Computed values

When In$_3$MgSn$_2$ (space group Cmmm) is calculated with r2SCAN, the average atomic basin volume of magnesium from Bader analysis is 8.5 Å³, the average atomic basin volume of indium from Bader analysis is 27.9 Å³ and the average atomic basin volume of tin from Bader analysis is 30.5 Å³.
We ran r2SCAN on strontium monogermanide (space group Cmcm) and found that its average atomic basin volume of strontium from Bader analysis is 21.7 Å³ and its average atomic basin volume of germanium from Bader analysis is 36.0 Å³.
We ran r2SCAN+rVV10 on BeCdTe$_2$ (space group Pmn2$_1$) and found that its average atomic basin volume of cadmium from Bader analysis is 23.4 Å³, its average atomic basin volume of beryllium from Bader analysis is 3.2 Å³ and its average atomic basin volume of tellurium from Bader analysis is 42.4 Å³.
When wurtzite-stannite copper cadmium germanium sulfide is calculated with r2SCAN, the average atomic basin volume of copper from Bader analysis is 14.0 Å³, the average atomic basin volume of cadmium from Bader analysis is 19.4 Å³, the average atomic basin volume of germanium from Bader analysis is 13.3 Å³ and the average atomic basin volume of sulfur from Bader analysis is 24.4 Å³.
We ran r2SCAN on BaGe$_2$Ni$_4$Sr (space group P$\bar{6}$m2) and found that its average atomic basin volume of barium from Bader analysis is 28.2 Å³, its average atomic basin volume of strontium from Bader analysis is 20.3 Å³, its average atomic basin volume of nickel from Bader analysis is 16.6 Å³ and its average atomic basin volume of germanium from Bader analysis is 21.6 Å³.
We ran r2SCAN on Au5MnY3 (space group No. 148) and found that its average atomic basin volume of yttrium from Bader analysis is 14.8 Å³, its average atomic basin volume of manganese from Bader analysis is 12.8 Å³ and its average atomic basin volume of gold from Bader analysis is 26.5 Å³.
When AsPd$_2$Sr (space group Pnma) is calculated with r2SCAN, the average atomic basin volume of strontium from Bader analysis is 17.7 Å³, the average atomic basin volume of palladium from Bader analysis is 21.1 Å³ and the average atomic basin volume of arsenic from Bader analysis is 20.1 Å³.
When AgNa$_3$Se$_6$Zr$_2$ (space group C2/m) is calculated with r2SCAN, the average atomic basin volume of sodium from Bader analysis is 9.5 Å³, the average atomic basin volume of silver from Bader analysis is 20.0 Å³, the average atomic basin volume of zirconium from Bader analysis is 13.6 Å³ and the average atomic basin volume of selenium from Bader analysis is 34.7 Å³.
When AgCl$_8$Ga$_2$Rb (space group P$\bar{3}$) is calculated with r2SCAN+rVV10, the average atomic basin volume of rubidium from Bader analysis is 29.4 Å³, the average atomic basin volume of silver from Bader analysis is 19.1 Å³, the average atomic basin volume of gallium from Bader analysis is 11.0 Å³ and the average atomic basin volume of chlorine from Bader analysis is 30.8 Å³.
We ran r2SCAN on AsCa$_2$Cu$_4$P$_3$ (space group P$\bar{4}$m2) and found that its average atomic basin volume of calcium from Bader analysis is 13.0 Å³, its average atomic basin volume of copper from Bader analysis is 13.3 Å³, its average atomic basin volume of arsenic from Bader analysis is 19.9 Å³ and its average atomic basin volume of phosphorus from Bader analysis is 20.8 Å³.
We ran r2SCAN+rVV10 on Br$_5$Cs$_3$I$_2$Tl$_2$ (space group I4/mmm) and found that its average atomic basin volume of cesium from Bader analysis is 41.6 Å³, its average atomic basin volume of thallium from Bader analysis is 23.1 Å³, its average atomic basin volume of iodine from Bader analysis is 60.0 Å³ and its average atomic basin volume of bromine from Bader analysis is 38.8 Å³.
We ran r2SCAN on dicalcium cuprate (space group Immm) and found that its average atomic basin volume of calcium from Bader analysis is 11.4 Å³, its average atomic basin volume of copper from Bader analysis is 11.1 Å³ and its average atomic basin volume of oxygen from Bader analysis is 13.5 Å³.
We ran r2SCAN on K3Na3Nb8O15(PO4)5 (space group R32) and found that its average atomic basin volume of potassium from Bader analysis is 18.7 Å³, its average atomic basin volume of sodium from Bader analysis is 9.2 Å³, its average atomic basin volume of niobium from Bader analysis is 9.2 Å³, its average atomic basin volume of phosphorus from Bader analysis is 2.8 Å³ and its average atomic basin volume of oxygen from Bader analysis is 15.4 Å³.
We ran r2SCAN on Ni2Zn3Si (space group Fd-3m) and found that its average atomic basin volume of nickel from Bader analysis is 12.1 Å³, its average atomic basin volume of zinc from Bader analysis is 12.8 Å³ and its average atomic basin volume of silicon from Bader analysis is 11.6 Å³.
We ran r2SCAN on Ti2Ta2Zn (space group Fmmm) and found that its average atomic basin volume of titanium from Bader analysis is 12.7 Å³, its average atomic basin volume of tantalum from Bader analysis is 20.1 Å³ and its average atomic basin volume of zinc from Bader analysis is 19.2 Å³.
When CsH$_4$Rb$_3$ (space group I4/mmm) is calculated with r2SCAN+rVV10, the average atomic basin volume of cesium from Bader analysis is 41.6 Å³, the average atomic basin volume of rubidium from Bader analysis is 32.2 Å³ and the average atomic basin volume of hydrogen from Bader analysis is 20.7 Å³.